Calculated properties

Q: What does r²SCAN give for zirconium disilicide on germanium(111)?
A: The interfacial energy σ is 0.725 J m⁻².